First-principles data

crystal & symmetry & system & method & remark & result & expt. \\
\hline
HfTiCu$_4$In$_2$ & P4/mmm & - & PET-OMat-S (machine-learned potential) & - & Hill-averaged shear modulus G$_H$ 46.79 GPa; Young's modulus (Voigt–Reuss–Hill average) 123.8 GPa; C11 197.4 GPa; C12 51.18 GPa; C13 100.9 GPa; C33 150.3 GPa & - \\
MgHfSiO5 & Cc & - & DFT-PBEsol & - & low-frequency dielectric constant 11.7 & - \\
K$_2$Mg$_2$PBi & P4mm & - & PET-MAD-S 1.6 (machine-learned potential) & - & Hill-averaged shear modulus G$_H$ 19.32 GPa; Young's modulus (Voigt–Reuss–Hill average) 46.45 GPa; C11 65.08 GPa; C12 5.49 GPa; C13 13.34 GPa; C33 41.72 GPa & - \\
In2O3 & P63/mmc & - & MS-PBEl & - & formation energy -1.43 eV/atom & In2O3 (bixbyite, Ia-3): formation enthalpy = -926 kJ/mol \\
CdHg$_2$S$_3$ & P1 & - & rVV10 & - & average nearest-neighbor distance around Cd (CN = 2) 2.543 angstrom & - \\
CuAu$_3$In$_8$ & Pm$\bar{3}$m & - & DFT (r2SCAN) & - & calculated electronic band gap 0.00 eV & - \\
Ga$_3$AlSbAs$_3$ & Pm & - & r2SCAN+rVV10 & - & calculated electronic band gap 0.59 eV & - \\
Ra$_4$S$_3$O & C2/m & - & DFT-PBEsol & - & volume per atom 30.7 A^3/atom & - \\
Ta$_3$MoSi$_2$ & Cmmm & - & PET-OMAD-S (machine-learned potential) & - & volume per atom 15.6 A^3/atom & - \\
RbMgCsF4 & I4mm & - & DFT-PBEsol & - & calculated direct band gap 6.397 eV & - \\
YScNb$_2$Ge$_2$ & P4mm & - & optB86b-vdW & - & electronic DOS in a window of about ±0.2 eV centered on the Fermi energy 1.055 states/eV per atom & - \\
CrCu$_3$Te$_2$Se$_2$ & Cmm2 & - & optB88-vdW & - & electronic DOS in a window of about ±0.4 eV centered on the Fermi energy 0.380 states/eV per atom; spin polarisation near the Fermi level 72.86 %; largest atomic spin magnetic moment 1.446 μB & - \\
LaAu$_2$Zn$_2$ & I4/mmm & +1% uniaxial strain along [001] & r2SCAN-L & - & calculated electronic band gap 0.00 eV & - \\
BaMgTe2 & P4/mmm & - & PET-OMAD-S (machine-learned potential) & doubtful: the cell and its end members may not have kept one structure & excess enthalpy over a mechanical mixture of Fm$\bar{3}$m BaTe and Fm$\bar{3}$m MgTe 223.4 meV/atom & - \\
Pt$_3$STe$_5$ & R3 & - & HSE06+D3(BJ) & - & formation energy -0.48 eV/atom & - \\
Hf$_2$ZrZn$_3$Al$_6$ & C2/m & - & DFT-PBEsol & - & formation energy -0.43 eV/atom & - \\